DFT results

r2SCAN meta-GGA run on BaLaMgSbO6 (No. 216) finished: absolute value of eQV_zz/h at the oxygen nucleus = 3.76 MHz, max. NQR freq. (O) = 1.01 MHz
r2SCAN meta-GGA run on CaRu2Ga3 (No. 191) finished: absolute value of eQV_zz/h at the ruthenium nucleus = 15.2 MHz, max. NQR freq. (Ru) = 4.56 MHz, Vzz at the Ga nucleus = -12.5 ×10²¹ V/m², electric field gradient asymmetry η at the gallium nucleus = 0.97, absolute value of eQV_zz/h at the gallium nucleus = 51.5 MHz, max. NQR freq. (Ga) = 29.5 MHz